Simulation summary

PBEsol gives a neutral vacant Ca site (site 2 of 3) in tetragonal Ca<sub>3</sub>Y in P4/nmm, no. 129 (supercell size: 32 atoms) a density of electronic states g(E) within roughly 0.4 eV on either side of the Fermi level of 1.314 states/eV per atom. OFR2 predicts that tetragonal Hf<sub>2</sub>MnRh in P4/mmm, no. 123 has a density of electronic states g(E) within roughly 0.4 eV on either side of the Fermi level of 0.415 states/eV per atom. r2SCAN predicts that La6RhP2S3 in C2/m has a density of electronic states g(E) within roughly 0.4 eV on either side of the Fermi level of 0.484 states/eV per atom. r2SCAN gives a Te substitutional on P in tetragonal Y<sub>2</sub>Rh<sub>5</sub>P<sub>2</sub> in P4/mmm, no. 123 (1/8 substitution) a density of electronic states g(E) within roughly 0.4 eV on either side of the Fermi level of 0.444 states/eV per atom. PBEsol predicts that a Sn substitutional on As (5-fold site) in tetragonal LaIrPdAs<sub>2</sub> in P4/nmm, no. 129 (1/16 substitution) (remark: doubtful: the differences between the cells may be largely numerical noise or rounding) has a density of electronic states g(E) within roughly 0.4 eV on either side of the Fermi level of 0.455 states/eV per atom. MS1 predicts that a neutral Ba vacancy in BaPtAl6 in P4/mmm (32-atom cell) has a density of electronic states g(E) within roughly 0.4 eV on either side of the Fermi level of 0.322 states/eV per atom. r2SCAN+SOC predicts that a neutral vacant Au site in orthorhombic Sr<sub>2</sub>AuGe<sub>3</sub> in Fmmm, no. 69 (supercell size: 24 atoms) has a density of electronic states g(E) within roughly 0.4 eV on either side of the Fermi level of 0.267 states/eV per atom. r2SCAN+D3(BJ) gives a neutral vacant Sr site in tetragonal Sr<sub>2</sub>Zn<sub>4</sub>AlGe<sub>3</sub> in P-4m2, no. 115 (supercell size: 30 atoms) a density of electronic states g(E) within roughly 0.4 eV on either side of the Fermi level of 0.239 states/eV per atom. GAM predicts that a Zn substitutional on Mn in tetragonal Hf<sub>2</sub>MnFeIr<sub>2</sub>Al<sub>2</sub> in P-4m2, no. 115 (1/4 substitution) has a density of electronic states g(E) within roughly 0.4 eV on either side of the Fermi level of 0.850 states/eV per atom, a DOS spin polarization near E<sub>F</sub> of -32.11 %, a net spin magnetic moment per cell of 16.56 μB and a maximum local spin moment of 3.769 μB. PBEsol gives LiMn2Rh3 in P4/mmm a density of electronic states g(E) within roughly 0.4 eV on either side of the Fermi level of 0.859 states/eV per atom, a DOS spin polarization near E<sub>F</sub> of 61.01 % and a maximum local spin moment of 3.049 μB. HSE06 gives monoclinic Ta<sub>5</sub>Nb<sub>3</sub>C<sub>4</sub> in Cm, no. 8 a density of electronic states g(E) within roughly 0.4 eV on either side of the Fermi level of 0.207 states/eV per atom. HSE06 predicts that a vanadium substitutional on Ta (12-fold site) in orthorhombic Ta<sub>3</sub>B<sub>4</sub> in Immm, no. 71 (1/15 substitution) has a density of electronic states g(E) within roughly 0.4 eV on either side of the Fermi level of 0.240 states/eV per atom.